Simulation summary

Crystal & Case & Method & Remark & Infrared intensity (per cell, field normal to the surface) [km/mol] \\
\hline
α-cristobalite SiO2(101) with 4.9 single silanols per nm² & band of the umbrella of CH3 bonded to In (2 modes per cell) at the reacting site after the step O-H* + InMe3 → O-InMe2* + CH4, 1.6 nm² cell & rev-vdW-DF2 & not checked against measurements; the product may have lower forms & 0.9 \\